Calculated properties

Compound	Space group	Case	Method	Electron affinity χ [eV]
LiCaBi intermetallic	Pnma	(100) slab, 7.7 Å film	HSE12s	2.92